formula	space group	system	functional	remark	result
Cs₂IKO	P4/mmm	-	TM	-	ΔEf -1.3 eV atom⁻¹
Cs₂Na₂PoTe	Imma	-	B1WC	doubtful: it includes the strain energy of another functional's geometry	CsNaPo–CsNaTe mixing energy (P4/nmm endmembers as reference) 1.350 meV/atom
La₂ScZn	P4mm	-	HSE06	doubtful: it relaxed to a cell whose proportions differ from the given one's by over 8%	ΔEf -0.1 eV atom⁻¹
I₃PZn₃	Pm	uniaxially strained by -3.6% along [100]	r²SCAN	-	largest Zn–ligand distance in the first coordination shell 2.309 angstrom; mean transverse normal strain 0.717 %
ordered Li₃As₀.₅Sb₀.₅	P6̄m2	-	LDA+SOC	doubtful: the gap is so narrow that the bands may be inverted	direction-averaged hole mass mh (harmonic mean) 0.346 m_0
ordered Ta₀.₅Nb₀.₅MoC	P3m1	-	LDA	-	density of electronic states g(E) within roughly 0.2 eV on either side of the Fermi level 0.366 states/eV per atom
Sb₂SnTe₄	R3̄m	uniaxially strained by -1% along [11̄00]	HSE06	-	computed Eg^dir 0.537 eV
PtRh₂V	Ama2	-	vdW-DF-cx	-	density of electronic states g(E) within roughly 0.2 eV on either side of the Fermi level 0.775 states/eV per atom